[GGA-PBEsol] Pt2PdGe in Fmmm, neutral Ge-on-Pd antisite, 32-atom cell: average DOS within approximately ±0.4 eV of the Fermi level = 0.414 states/eV per atom
[HISS+SOC] Mg2Pb2Se3Te in P1, (010) surface, 4.2 Å film: electron affinity (EA) = 3.21 eV
[HSE] monoclinic TiSi2 in C2/c, point defect Ta_Ti, on 1 of 10 sublattice sites (remark: doubtful: it includes the strain energy of another functional's geometry): ΔE_sub = 0.67 eV
[GGA-PBEsol] tetragonal NiMo4Ta5 in P4/mmm: elastic stiffness constant C33 = 384.2 GPa, elastic stiffness constant C44 = 59.97 GPa, ν_VRH = 0.352, vL (polycrystal) = 4.943 km s⁻¹, polycrystalline transverse sound velocity = 2.364 km s⁻¹, Debye temperature from elastic constants = 314.7 K
[r²SCAN] trigonal VLiRb2Br6 in P-3m1, neutral point defect v_Rb, 30 atoms per supercell (remark: doubtful: the cells may be in different spin or electronic states, so their differences needn't come from the stated change): average DOS within approximately ±0.4 eV of the Fermi level = 0.246 states/eV per atom
[optB88-vdW] Ge-III(100), d_slab = 5.9 Å, hydrogen termination (remark: doubtful: it includes the strain energy of another functional's geometry): surface energy referenced to the bulk and molecular H2 = 0.415 J/m^2
[r²SCAN+D3(BJ)-ATM] delafossite ScCuO2 in R-3m, (11-20) surface, 4.8 Å film: electron affinity (EA) = 1.75 eV
[r²SCAN] rhombohedral MoV4(0001) in R-3m, t_film = 8.7 Å: average nearest-neighbor distance = 2.427 Å, distance between the top and bottom atomic planes of the slab = 7.244 Å, shortest interatomic distance = 2.330 Å
[HSE03] VHfTaC3 in I4mm: theoretical electronic band gap = 0.00 eV
[r²SCAN] VRh3 in Pm-3m: average DOS within approximately ±0.4 eV of the Fermi level = 0.675 states/eV per atom
[r²SCAN+rVV10] CaMnCl6 in C2 (remark: doubtful): directional harmonic mean hole mass ⟨1/mh*⟩⁻¹ = 2.705 m_0
[MVS] hexagonal Sc4ZnC2Bi in P-6m2, point defect Lu_Sc (site 2 of 2), on 1 of 16 sublattice sites: average DOS within approximately ±0.4 eV of the Fermi level = 0.473 states/eV per atom
[r²SCAN] triclinic Hg2OCl in P-1, point defect In_Hg (2-fold site), on 1 of 16 sublattice sites (remark: doubtful): ΔE_sub = -0.92 eV
[MACE-MPA-0 (machine-learned potential)] monoclinic GaFe5(100) in C2/m, t_film = 10.3 Å: surface energy per unit area = 2.47 J/m^2
[r²SCAN] rhombohedral Ga4Rh3 in R-3m, neutral point defect V_Rh (14-fold site), 28 atoms per supercell: average DOS within approximately ±0.4 eV of the Fermi level = 0.422 states/eV per atom
[r²SCAN] Ba3Ni2RuIr3As6 in F222: average distance d_avg from Ni to the 4 nearest atoms = 2.412 Å